First-principles data

r2SCAN+rVV10 predicts that a Zn substitutional on Ni in orthorhombic NiZr3 (Cmcm) (1 in 6) has an electronic DOS in a window of about ±0.4 eV centered on the Fermi energy of 1.053 states/eV per atom.
vdW-DF2 gives orthorhombic CaBaSrNSb (Pmmm) a θD from elastic constants of 285.6 K.